{"compound": "tetragonal CoFe₂Ni", "space_group": "I4̄m2, No. 119", "system": "+2.4% uniaxial strain along [110], other dimensions held", "method": "PBEsol", "avg. NN distance rNN [Å]": 2.451, "shortest Co–X distance (X in the first shell) [Å]": 2.451, "maximum first-shell bond length around cobalt [Å]": 2.513}
{"compound": "cubic O₆SnSr₂Ti", "space_group": "Fm3̄m, No. 225", "system": "-1% biaxial strain in the (001) plane", "method": "PBEsol", "remark": "doubtful", "hole eff. mass (directional harmonic avg.) [m_0]": 1.064}
{"compound": "orthorhombic AgCo", "space_group": "Cmmm, No. 65", "method": "PBEsol", "density of states within about 0.2 eV of the Fermi energy [states/eV per atom]": 0.990, "spin polarization near the Fermi level [%]": -69.56, "maximum local spin moment [μ_B]": 1.694}
{"compound": "tetragonal ordered Hf₀.₅Ti₀.₅O₂", "space_group": "I4̄m2, No. 119", "system": "+2.4% biaxial strain in the (001) plane", "method": "PBEsol", "V/N [Å³/atom]": 12.8}
{"compound": "trigonal AlLa₂O₆Y", "space_group": "P3m1, No. 156", "method": "PBEsol", "remark": "doubtful", "computed bandgap energy [eV]": 2.80}
{"compound": "monoclinic Hg₅MnSe₂Te₄", "space_group": "Cm, No. 8", "method": "PBE", "heat of formation [eV/atom]": -0.18}
{"compound": "tetragonal ordered Sc₀.₅Ga₀.₅N", "space_group": "P4̄m2, No. 115", "system": "+4.5% uniaxial strain along [100], other dimensions held", "method": "GLLB-SC", "average electron effective mass [m_0]": 0.29}
{"compound": "tetragonal ordered CdS₀.₅Se₀.₅", "space_group": "P4/mmm, No. 123", "method": "PBEsol", "lattice parameter a [Å]": 3.909, "lattice parameter c [Å]": 5.532, "theoretical density [g cm⁻³]": 6.599, "avg. NN distance rNN [Å]": 2.764}